Simulation summary

crystal; symmetry; system; functional; remark; result
NTi; Fm3̄m; close-packed ledge of type B (triangular microfacet) on the (111) surface, Ti-terminated,, (553) vicinal, 11.2 Å terraces, step height 1 layer, no reconstruction, 2nd-lowest-energy edge termination (PBEsol, midpoint μ), min. CN = 2 at Ti, N deficit 0.33 atoms/period vs bulk + terraces, reported site: Ti with CN = 4 (r_cut = 2.53 Å); PBEsol; -; "z − z_bulk (z along the outward normal of the vicinal surface) -0.15 Å; average bond length change relative to bulk -2.2 %; occupied d-band center relative to the Fermi level -2.88 eV"
non-crystalline Hf₂Si₂O₅N₂; -; reaction Si-O + HCl → Si-Cl + H-O of one molecule with one Si-O bond, attack on Si with 4 O ligands, at one bond of length 1.58 Å selected for a low TS, leaving O attached to 1 Si and 1 Hf at 139° relative to the bond; r²SCAN+rVV10; "this method missed its lab check on reaction energies; a learned potential made the glass; other bonds change too; the search is unsure in glasses with a metal; the molecule splits at another bond first; the attacked bond doesn't fully break"; "Gibbs free energy of reaction at 25 °C with each gas at 1 bar 1.08 eV; Gibbs free energy of reaction at 400 °C with each gas at 1 bar 1.67 eV; Gibbs free energy of reaction at 900 °C with each gas at 1 bar 2.44 eV"
amorphous In-Ga-Zn-O (In:Ga:Zn = 2:1:3); -; "Zn atom (bonded to 4 O; 2.82 Å from the defect) at interstitial H (charge -1; as a hydroxyl; nearest metals Zn at 2.3 Å, Zn at 2.3 Å, Zn at 2.5 Å, Zn at 2.6 Å and Zn at 2.8 Å)"; HSE06 on r²SCAN geometries; "such values missed their lab check; a learned potential made the glass; metals trap two of the electrons, and in HSE06 such forms are almost never as stable as charge +1; includes a lasting rearrangement of the glass"; C_Q(⁶⁷Zn) 24.1 MHz
subsurface interstitial F under the Sc-terminated ScSi(010) surface; -; axes c < a < b, the most weakly bound atom of an adsorbed layer of 10.3 F atoms/nm² (6 per cell), with the others left on the surface, most stable site up to 2.15 Å deep; RPBE on rescaled rev-vdW-DF2 geometries; "the same calculation in rev-vdW-DF2 missed its lab check on pure metals; metastable, as a structure with another adatom moved lies lower"; energy relative to the F adatom 1.03 eV
NbAl3; I4/mmm; Ga on Nb's site; r2SCAN; not checked against measurements; solution energy of Ga relative to bulk Ga and bulk Nb 3.80 eV
the reaction Ir(cod)(Cp)* → Ir(cod)* + (Cp)* on Ir(211); -; cod: 1,5-cyclooctadiene; harmonic transition-state theory on RPBE//rev-vdW-DF2; "the path may rise further; only an estimate, as no saddle converged"; "log10(k_rev/s⁻¹) at 300 °C, per site at unit coverages -16.0; log10 of the fraction of gas-phase collisions with the surface that lead to reaction at 300 °C -6.0"
wurtzite AlN; P63mc; Sc on Al's site next to a vacancy of N, charge -2, spin 1/2, about C1 symmetry, nucleus: N with 4 Al at 1.86 to 1.97 Å, 3.53 Å from the atom with the most spin; HSE06; -; "¹⁴N HFC principal value Aii (lowest in magnitude) 24.0 MHz; principal component of A(¹⁴N) with the second-largest magnitude 24.1 MHz; largest-magnitude principal value of the ¹⁴N hyperfine tensor 30.8 MHz; part of the ¹⁴N hyperfine constant a_iso due to core-electron spin polarization -1.77 MHz"
amorphous In-Ga-Zn-O (In:Ga:Zn = 3:2:1); -; "In atom (bonded to 5 O; 3.79 Å from the defect) at interstitial H (charge -1; as H on metal; nearest metals In at 1.9 Å, In at 1.9 Å, Zn at 2.3 Å, In at 2.7 Å and Ga at 3.3 Å)"; LAK on r²SCAN geometries; "such values missed their lab check, which had only other elements; a learned potential made the glass; usually not the lowest form at this charge"; ¹¹⁵In quadrupole coupling C_Q (eQV_zz/h) -246 MHz
IrO2; P42/mnm; rutile-type structure, in shear on (010) along [001], other stresses relaxed; PBEsol; -; true stress in shear at 42% strain 35.2 GPa
4H-SiC; P63mc; B on Si's site next to S on C's site, 4H polytype, charge 0, spin 1/2, on the hexagonal site of C and the hexagonal site of Si, about Cs symmetry, nucleus: C with 4 Si at 1.89 Å, 3.57 Å from the atom with the most spin, mean of 2 alike; r²SCAN on HSE06 geometries; "the cell is far too small for this state; sensitive to the k-mesh; in a test radical the isotropic part was over 25% off the all-electron value"; "isotropic ¹³C hyperfine coupling constant 31.4 MHz; ¹³C anisotropic hyperfine parameter b (A∥ = a + 2b) -0.17 MHz"
gaseous NbF4(NEtMe); -; name: (ethylmethylamido)tetrafluoroniobium; r²SCAN-D4//ωB97X-D3(BJ); "not checked against measurements; the ion is at best metastable"; adiabatic IE 8.47 eV
the reaction Al(CH3CH(CH2)CH3)2* + ZrCl4* → Al(CH3CH(CH2)CH3)2Cl* + ZrCl3* on Al-terminated D023-ZrAl3(110); -; -; harmonic transition-state theory on RPBE//rev-vdW-DF2; further bonds break past the saddle; "base-10 logarithm of the per-site forward rate constant in s⁻¹ at 200 °C and unit coverages 0.9; base-10 logarithm of the per-site forward rate constant in s⁻¹ at 300 °C and unit coverages 2.9; base-10 logarithm of the per-site forward rate constant in s⁻¹ at 400 °C and unit coverages 4.4; log10(k_rev/s⁻¹) at 300 °C, per site at unit coverages 7.9"
zinc-blende CdTe; F4̄3m; Ge substituting for Cd (Ge_Cd), charge +2, atom: Cd with 4 Te at 2.81 to 2.98 Å, 4.7 Å from the defect; PBEsol ΔSCF on r²SCAN geometries; such values missed their lab check, which had only other elements; Cd 3d core-level shift relative to the perfect crystal 0.53 eV
ZnF₂(110) with a single ZnF₂ unit added; -; ligand transfer F* + Sn(acac)2 → acac* + SnF(acac), which hands acac to the added Zn atom (originally bonded to 5 F), 1.65 nm² slab cell; HSE06-D3(BJ)//r²SCAN+rVV10; "r2SCAN+rVV10 missed its lab check on barriers; a higher saddle may lie on the way; a lower path may exist; the saddle covers only a later part of the step; the saddle covers only part of the step"; reverse barrier from an intermediate 0.47 eV
one Mo atom filling a single Al vacancy in the top atomic layer of the Al-terminated (100) facet of NiAl; -; -; BEEF-vdW on rescaled rev-vdW-DF2 geometries; "the same calculation in rev-vdW-DF2 missed its lab check on pure metals; the clean slab may be magnetic"; substitutional formation energy E_form (Mo supplied by solid molybdenum, Al removed to solid aluminum) 1.93 eV
amorphous indium zinc oxide with an atomic In:Zn ratio of 1:2; -; "O atom (bonded to 1 In and 3 Zn; 2.93 Å from the defect) at an O vacancy with one H 2.9 Å away (charge -1; as H on metal; the missing O was bonded to 1 In and 3 Zn; the metals nearest to the vacant site are Zn at 1.5 Å, Zn at 1.6 Å, Zn at 1.9 Å, In at 2.7 Å and In at 2.9 Å)"; r2SCAN; "such values missed their lab check; a learned potential made the glass; metals trap two of the electrons, and in HSE06 such forms are almost never as stable as charge +1"; "¹⁷O quadrupole coupling constant (C_Q) 1.28 MHz; quadrupolar asymmetry 0.29"